DFT results

Crystal; Case; Method; Remark; Result
gas-phase bond fission of SiHFCl2 yielding SiFCl2 + H; -; CCSD(T)//ωB97X-D3(BJ); not checked against measurements; ΔE_diss(0 K) 4.05 eV
Pt at the coincidence interface of Cu(111) with β-Si3N4(0001); one solute atom per 0.50 nm², matched at 9:1 surface cells, rotated by 0°, Si3N4 strained by -0.3% and -0.3%; RPBE; "not checked against measurements; an idealized interface, with no sites tried inside the Si3N4"; minimum segregation energy over all sites, relative to a substitutional site in bulk Cu (negative if bound) -0.16 eV
gaseous MoCl2(OEt)⁺; cation of: dichloro(ethoxo)molybdenum; ωB97M-V//ωB97X-D3(BJ); -; spin multiplicity of the ground state 3
atomic F adsorbed on chlorinated α-Al2O3(0001), with 5.1 terminal Cl and 5.1 bridging OH per nm²; coverage 0.73 per nm²; r²SCAN+rVV10; "distant slab atoms move, so it may depend on the cell's size; at best metastable, as a reacted form is lower in r2SCAN+rVV10"; "net atoms-in-molecules (Bader) charge on the adsorbate -0.83 e; vacuum-level change caused by the adsorbate -0.32 eV; adsorbate magnetic moment, Hirshfeld spin analysis, magnitude 0.07 μB"
aniline adsorbed on Ir(111), with a quarter layer of O in fcc hollows (2×2); coverage 0.98 per nm², intact; rev-vdW-DF2; a bond of the surface opens; shortest interfacial C-Ir bond, adsorbate C to substrate Ir 2.15 Å
MoO2Br* → MoO2* + Br* on Mo(321); -; optB88-vdW//rev-vdW-DF2; this method puts whole depositions too far uphill; reaction energy relative to isolated adsorbed species, without coadsorbate interactions -0.84 eV
fluorinated (010)-oriented beta-phase Ga2O3, fluorine areal density 11.6×10¹⁴ cm⁻²; reaction Ga* + NH3(g) → Ga(NH3)* at a top Ga atom (originally bonded to 3 F and 2 O), 1.37 nm² surface cell; RPBE//r²SCAN+rVV10; "not checked against measurements; the surface is metastable, as it has a lower form"; energy change on ligand uptake -1.46 eV
Al2O3 on arsenic-terminated (001) In0.5Ga0.5As; "As atom (bonded to 1 Ga at 2.49 Å, 1 As at 2.50 Å and 1 In at 2.63 Å; 0.0 Å from the defect's centre; 1.0 Å into the In0.5Ga0.5As from the interface) at an As dangling bond (backed by one As, one Ga and one In) (charge -1; 1.0 Å into the In0.5Ga0.5As from the interface) in a stack"; HSE06 ΔSCF; "atoms' shifts narrowly missed their lab check; one small model of the interface; the alloy is an ordered stand-in"; As 3d CLS vs. the same atom with the defect absent -1.24 eV
gas-phase reaction InH3(SMe2) → InH3 + Me2S; -; a collision-limit estimate on ωB97M-V//PBE0-D3(BJ); not checked against measurements; "log10 of the upper limit to the high-pressure-limit rate constant (s⁻¹) at 200 °C 9.5; log10 of the upper limit to the high-pressure-limit rate constant (s⁻¹) at 300 °C 10.7; log10 of the upper limit to the high-pressure-limit rate constant (s⁻¹) at 400 °C 11.5"
an O vacancy with added Cl near the interface of amorphous Al2O3 on amorphous InGaZnO4; 6.4 Å into the amorphous InGaZnO4 from interface 1; HSE06; "one site in one model; shallow levels aren't counted; includes a wider rearrangement of the stack"; "preferred charge state for a Fermi level at the valence band top of amorphous InGaZnO4 3 e; thermodynamically stable charge state for E_F at the a-InGaZnO4 CBM 1 e"
gaseous MoSF4; name: tetrafluorosulfidomolybdenum; ωB97M-V//ωB97X-D3(BJ); -; "ΔE for cation relaxation from the neutral equilibrium structure to a rearranged structure -1.12 eV; E(anion//anion) − E(anion//neutral) -0.47 eV"
reaction Ti(CH3NCH2)(N(CH3)2)2(Cp)* → Ti(N(CH3)2)2(Cp)* + CH3NCH2* on Al-terminated γ-TiAl(110); -; harmonic transition-state theory on r²SCAN+rVV10//rev-vdW-DF2; "the same calculation in rev-vdW-DF2 missed its lab check on barriers; the energy of spin polarization is rev-vdW-DF2's; the program warned about an electronic state; may be too high, as its change with spin is borrowed; the slab's lower magnetic state isn't used"; "log10 of the forward rate coefficient in s⁻¹ at 200 °C 7.3; log10 of the forward rate coefficient in s⁻¹ at 300 °C 8.1; log10 of the forward rate coefficient in s⁻¹ at 400 °C 8.6; log₁₀(k_−1/s⁻¹), reverse step, per site with θ = 1 for each reacting adsorbate, T = 300 °C -3.7"